| crystal | case | functional | remark | result |
|---|---|---|---|---|
| isolated ZnO(10$\bar{1}$0) slab of 6 cation planes built from the P6_3mc wurtzite phase | 2×1 cell, bare, doped with 1 Be for Zn per 34 Å² cell, dopants in the middle layers | one-shot HSE06 on r2SCAN+rVV10 orbitals and geometries | not checked against measurements | solution energy (taking up wurtzite BeO and giving off wurtzite ZnO) 0.535 eV per Be |
| free-standing (001) slab of polar orthorhombic (Pca21) HfO$_2$ with 6 cation layers | polar axis c, 1×2 cell, with 2 × (OH⁻ added on the positive face and H⁺ added on the negative face), doped with 1 Be for Hf and 1 O vacancy per 52 Å² cell, dopants in the middle layers | r2SCAN+rVV10 | not checked against measurements; includes a rearrangement of a face | incorporation energy per Be dopant from wurtzite BeO, with monoclinic HfO$_2$ as by-product 1.503 eV per Be |
| a free-standing (101) film of 6 cation layers cut from anatase (I41/amd) TiO2 | 2×1 cell, bare, doped with 1 Be for Ti and 1 O vacancy per 39 Å² cell, dopants in the second cation layer | PBEsol on r2SCAN+rVV10 geometries | not checked against measurements | solution energy (taking up wurtzite BeO and giving off rutile TiO2) 2.001 eV per Be; E$_{vac}$ offset change vs. undoped film (dopant-side face − far face) 0.52 eV |